First-principles data

amorphous WO3 with 4.1 OH per nm² (a model of tungsten's native oxide), reaction Hf(MeCp)2Me2 → Hf(MeCp)2Me* + Me* (Hf(MeCp)2Me2 = dimethylbis(methylcyclopentadienyl)hafnium), 1.46 nm² cell by r2SCAN+rVV10 (remark: not checked against measurements; one patch of a glass that a learned potential made) -> energy change of reaction from isolated reactants to adsorbed products -1.40 eV
freestanding (100)-oriented antipolar Pbca ZrO2 thin film with a thickness of 3 cation layers, indexed on a 10.1 × 5.3 × 5.1 Å cell, bare by PBEsol on r2SCAN+rVV10 geometries (remark: not checked against measurements; it may have no barrier to the lower form; only metastable) -> E_surf (mean of both faces) 2.0 J/m², energy with respect to the bulk monoclinic (P21/c) phase 1161.2 meV per cation, size of the vacuum-level shift from one face to the other 0.32 eV
ion-pair production in the gas phase (e + SiFBr2I → SiBr2I⁺ + F⁻ + e) by r2SCAN-D4//ωB97X-D3(BJ) (remark: not checked against measurements) -> 0 K thermochemical limit for the reaction 10.41 eV
diamond cubic Si (Fd-3m), Sb on Si's site next to a vacancy of Si, charge -2, spin 1/2, about D3d symmetry, nucleus: Si with 4 Si at 2.36 to 2.38 Å, 3.95 Å from the atom with the most spin, mean of 6 alike by r2SCAN on HSE06 geometries (remark: probably depends on the cell's size; sensitive to the k-mesh) -> Voronoi spin population of the atom 0.010 electrons
Ca-doped polar orthorhombic Hf0.5Zr0.5O2 (Pca2₁) with Ca on 3.12% of cation sites and charge-compensating vacancies on 1.56% of O sites, (111) film at +2% biaxial strain, one quasi-random Zr16Hf15CaO63 cell, uniform polarization reversal with oxygen crossing the cation planes, through Pbcm by DFT (LDA) (remark: the same calculation in r2SCAN+rVV10 missed its lab check; real films switch at far lower fields) -> ideal coercive field from the steepest point of the switching energy profile, forward 19.8 MV/cm, E_c,int from the path's maximum slope, backward direction 17.6 MV/cm
hexagonal GaN, germanium on the gallium site next to oxygen on the nitrogen site, charge 0, atom: Ga with 1 O at 1.89 Å and 3 N at 1.94 to 1.95 Å, 1.9 Å from the defect by HSE06 ΔSCF on r2SCAN geometries (remark: such values missed their lab check, which had only other elements) -> ΔBE(Ga 2p) vs. defect-free bulk 0.16 eV
unimolecular decomposition of SbO2(g) to SbO(g) and O(g) by r2SCAN-D4//ωB97X-D3(BJ) (remark: not checked against measurements) -> energy required to break the bond at T = 0 K 3.27 eV
Cu atom inserted into amorphous La2Hf2O7, charge +1, mean over cells by r2SCAN+rVV10 on r2SCAN geometries (remark: not checked against measurements; a learned potential made the glass) -> barrier to diffuse 10 Å from its lowest-energy site 1.73 eV
clean TiN(100) surface, recoil ejection of N from the surface, kick 25° from the outward normal at a random open azimuth to the N atom, which has 5 N-Ti bonds to the surface and is outermost, 0.71 nm² cell at 0 K, one trajectory after a recoil of 11.89 eV by r2SCAN molecular dynamics -> perpendicular kinetic energy E_⊥ of N at 5.01 fs 8.78 eV, perpendicular kinetic energy E_⊥ of N at 9.64 fs 7.22 eV, perpendicular kinetic energy E_⊥ of N at 14.8 fs 5.24 eV, perpendicular kinetic energy E_⊥ of N at 21.84 fs 3.23 eV, perpendicular kinetic energy E_⊥ of N at 30.16 fs 1.95 eV, perpendicular kinetic energy E_⊥ of N at 41.08 fs 1.25 eV
amorphous In-Ga-Zn oxide (In:Ga:Zn = 4:1:1), In atom (neighbours O at 2.05, 2.06, 2.13, 2.24 and 2.55 Å; nearest metal In at 3.40 Å; 2.56 Å from the defect) at interstitial H (charge 0; as H on metal; nearest metals In at 2.2 Å, In at 2.6 Å, Ga at 2.6 Å, In at 2.7 Å and In at 3.0 Å) by HSE06 on r2SCAN geometries (remark: a learned potential made the glass; the structure isn't a minimum in HSE06; this method's Ga and In couplings were 30 to 70% too small in two measured radicals; the isotropic part lacks core polarization; this form is never the stable one in HSE06) -> isotropic hyperfine constant A_iso of ¹¹⁵In -81.0 MHz, principal hyperfine parameter A_ii of ¹¹⁵In (smallest in magnitude) -77.1 MHz, principal value of A(¹¹⁵In) with the second-largest magnitude -82.8 MHz, ¹¹⁵In A-tensor principal value (largest by absolute value) -83.2 MHz
short-circuited capacitor of tetragonal P4mm BaTiO3(001) with TiN(001) electrodes, 16 cation planes thick, ending in TiO2 below and BaO above, rock-salt TiN strained to fit the film, abrupt single-domain model, polarized away from the top interface by LDA on r2SCAN+rVV10 geometries (remark: not checked against measurements; the electrode is strained by up to 6.1%; carriers spilled into the film in r2SCAN+rVV10, so barriers and fields reflect a pinned band edge, not the interface; rough, as the potential in the film isn't linear) -> through-thickness electric field in the film (positive along P, negative against it) 1.4 MV/cm
Gd-doped polar orthorhombic ZrO2 (Pca2₁) with Gd on 12.5% of cation sites and charge-compensating vacancies on 3.12% of O sites, (001) film at 0% biaxial strain, one quasi-random Zr28Gd4O62 cell, single domain, axis 1 the long one and 3 along the polarization as counted from fluorite by DFT (PBEsol) (remark: not checked against measurements; a more distorted form of the stress-free polar phase is lower) -> piezoelectric tensor component e33 -1.02 C m⁻², piezoelectric tensor component e31 -0.14 C m⁻², piezoelectric tensor component e32 -1.05 C m⁻², piezoelectric tensor component e15 0.03 C m⁻², piezoelectric tensor component e24 0.87 C m⁻²
gas-phase reaction MgCpCl → MgCp + Cl by CCSD(T)//PBE0-D3(BJ) (remark: not checked against measurements) -> DH_298 (bond dissociation enthalpy) 468.9 kJ/mol
enol-Hacac/Cu(100) (clean surface), coverage 0.99 per nm², intact by rev-vdW-DF2 -> shortest adsorbate–surface C–Cu distance 2.10 Å
a bilayer of α-In2Se3-type In2S3 (fourfold side down) in AbBcA BaAcB stacking, sites lettered from the bottom, anions in capitals by HSE06 on r2SCAN+rVV10 geometries (remark: not checked against measurements; a layer's own planes slip at some shifts, so it may keep its form only by symmetry) -> top of the valence band at 0.25 of the distance from Γ to M referred to the vacuum level above -7.750 eV, VBM weight on layer 1 from the bottom 0.00 %, VBM weight on layer 2 from the bottom 100 %, Γ-valley conduction band edge E_c relative to the vacuum level on the upper side -7.355 eV, contribution of layer 1 from the bottom to the conduction band minimum 97 %, contribution of layer 2 from the bottom to the conduction band minimum 3 %
O vacancy in amorphous In–Ga–Zn–O with a cation ratio In:Ga:Zn of 2:1:1, 171-atom sample no. 6 by HSE06 + transition-state theory with r2SCAN prefactors (remark: a learned potential made the glass; not checked against measurements) -> E_a of defect diffusion in charge state +2, 100–400 °C 1.09 eV, log10 D_0 (cm²/s), q = +2, 100–400 °C -2.7
an adatom of Au on free-standing monolayer GaSe by dielectric-dependent range-separated hybrid r2SCAN -> most stable charge state for E_F at midgap 0.00 e, highest accessible stable charge state q 1 e, minimum stable defect charge q_min -1 e
clean (0001) facet of Ru, reaction HfCp2Cl2 → Hf(C5H5)2Cl* + Cl* (HfCp2Cl2 = dichlorobis(cyclopentadienyl)hafnium) at a full inhibitor layer of (dimethylamino)trimethylsilane (bound by SiMe3(NMe2) → SiC5H14N* + ½ H2; 1.9 per nm²), less one molecule per cell,, 1.57 nm² cell by rev-vdW-DF2//r2SCAN+rVV10 (remark: not checked against measurements; from a constrained structure, not a true saddle) -> energy of the transition state with respect to the separated reactants -0.95 eV, activation barrier from the adsorbed state 0.50 eV, ΔE‡ shift of the TS level by the inhibitor (inhibited − uninhibited, best site on each) 0.78 eV
isolated Mg⁰–Fe⁰ atom pair, lowest electronic state found, classical scattering by the repulsive part of the potential, Fe striking Mg at rest, by laboratory energy by scalar-relativistic r2SCAN (remark: not checked against measurements) -> nuclear contribution to the stopping cross section at 330 eV 398 eV Å², nuclear contribution to the stopping cross section at 989 eV 681 eV Å², nuclear contribution to the stopping cross section at 3298 eV 1050 eV Å², nuclear contribution to the stopping cross section at 9893 eV 1440 eV Å²
clean (110) facet of Mo, reaction [C2H5S]* + MoCl5 → Cl* + [C2H5S]MoCl4 at a full inhibitor layer of ethanethiol (bound by EtSH → C2H5S* + ½ H2; 5.9 per nm²), 1.54 nm² cell, gas at 10 Pa by transition-state theory on rev-vdW-DF2//r2SCAN+rVV10 (remark: not checked against measurements; each molecule is taken to wait as the bound ion; from a constrained structure, not a true saddle; the adsorbed precursor is ionized, so this holds only at about one per cell; the products lie above the transition state; the top may be a constrained point on the way into the layer; with estimated vibrations) -> activation energy for reaction out of the adsorbed state from the Arrhenius equation at 400 °C 1.62 eV, log k (base 10, k in s⁻¹) for the surface reaction from the adsorbed state at 400 °C 0.2
production of OH⁻ plus MoOCl by dissociative attachment of a free electron to vapor-phase MoOCl(OH) by PBE0-D3(BJ)//ωB97X-D3(BJ) (remark: not checked against measurements) -> 0 K thermochemical limit for the reaction 2.88 eV
Ir single atom on defective free-standing 1H-MoS2 monolayer with a four-atom vacancy (1 Mo + 3 neighbouring S) cut from the upper side by rev-vdW-DF2 on r2SCAN+rVV10 geometries (remark: the same calculation in r2SCAN+rVV10 missed its lab check) -> E_b at the lowest-energy site, relative to the free atom (positive = bound) 8.25 eV, ΔE at the most stable site, relative to an adatom on the defect-free sheet -4.79 eV
gaseous CrI2, name: chromium diiodide by ωB97X-D3(BJ) -> Hirshfeld charge of the chromium atom 0.46 e, Hirshfeld atomic charge of each I -0.23 e, Hirshfeld atomic spin population of chromium 3.96, unpaired spin population on each iodine from Hirshfeld analysis 0.02
cubic La3TlC (Pm-3m), r2SCAN structure by hybrid DFT (HSE06) -> resistivity–mean free path product, constant-λ approximation 49.3 ×10⁻¹⁶ Ω m²
Ti(C6H6)(ads) on TiSi2(021) (C49 structure, Si termination, a < c < b) by rev-vdW-DF2 (remark: this method missed its lab check) -> formation energy with Ti(s), CH4(g) and H2(g) as reference states 3.71 eV
amorphous In-Ga-Zn-O (In:Ga:Zn = 5:1:3), O atom (neighbours In at 2.11 Å (which has 5 O), In at 2.14 Å (5 O), In at 2.14 Å (5 O); 2.38 Å from the defect) at an O vacancy (charge +1; the missing O was bonded to 3 In and 1 Zn; nearest metals Zn at 1.8 Å, In at 2.1 Å, In at 2.2 Å, In at 2.8 Å and Zn at 3.0 Å) by LAK on r2SCAN geometries (remark: not checked against measurements; a learned potential made the glass; it may ionize in a larger cell; this form is never the stable one in HSE06) -> isotropic hyperfine interaction constant of the ¹⁷O nucleus -65.1 MHz, smallest-magnitude principal component of the oxygen-17 hyperfine interaction -58.9 MHz, ¹⁷O HFC tensor principal value of intermediate magnitude -58.9 MHz, ¹⁷O hyperfine principal value (largest in magnitude) -77.5 MHz
the reaction CH2CH* → C2H2* + H* on Si-terminated hexagonal MoSi2(10-11) by rev-vdW-DF2 (remark: not checked against measurements) -> reaction energy with each species adsorbed separately -0.17 eV
missing O atom near the interface of amorphous Al2O3 with amorphous InGaZn4O7, 3.0 Å into the amorphous Al2O3 from interface 1, at a site bonded to 3 Al, Fermi level at the VBM of amorphous InGaZn4O7, against O2 molecules by HISS (remark: one site in one model; the defect moves or rebonds away from this site; not converged with the cell's size; a lower structure may be missing; not checked against measurements) -> formation energy (q = +2) -1.61 eV
disordered hcp Ru0.917W0.083 solid solution sheared by half of 1/3[1-100] across (0001), without segregation by PBEsol on r2SCAN geometries (remark: not checked against measurements) -> GSFE 949 mJ/m²
ion-pair production in the gas phase (e + GeCl2Br2 → GeCl2Br⁺ + Br⁻ + e) by CCSD(T)//ωB97X-D3(BJ) (remark: not checked against measurements) -> 0 K thermochemical limit for the reaction 8.21 eV
gaseous WCl(OH), name: chloro(hydroxo)tungsten by ωB97M-V//ωB97X-D3(BJ) (remark: a ground state's spin is unsure) -> ground-state 2S + 1 value 3
gas-phase reaction SiH3(NSi2H6) + NH3 → SiH2(NH2)(NSi2H6) + H2, NSi2H6: disilylamido by transition-state theory on ωB97M(2)//PBE0-D3(BJ) (remark: not checked against measurements; the barrier from the reactants' complex may be much higher) -> log10 of the rate per molecule in s⁻¹ at a co-reactant partial pressure of 100 Pa and 200 °C -14.4, log10 of the rate per molecule in s⁻¹ at a co-reactant partial pressure of 100 Pa and 300 °C -11.5, log10 of the rate per molecule in s⁻¹ at a co-reactant partial pressure of 100 Pa and 400 °C -9.4